| Compound | Functional | Remark | Density [g/cc] | E-modulus [GPa] | Average coordination number of the cations | avg. bond length [angstrom] | per-atom formation energy [eV atom⁻¹] |
|---|---|---|---|---|---|---|---|
| amorphous Hf53Sr47 oxide | r²SCAN+rVV10 | a learned potential made the glass | 6.837 | 83.5 | 6.13 | 2.321 | -3.52 |